{"formula": "amorphous form of InGaZnO4", "case": "O atom (bonded to 1 In, 1 Ga and 2 Zn; 3.16 Å from the defect) at interstitial H (charge +1; as a hydroxyl; nearest metals Ga at 2.4 Å, Ga at 2.5 Å, Zn at 2.7 Å, Ga at 3.0 Å and Ga at 3.1 Å)", "xc": "LAK on r2SCAN geometries", "remark": "such values missed their lab check; a learned potential made the glass", "quadrupole coupling C_Q of ¹⁷O [MHz]": 2.65}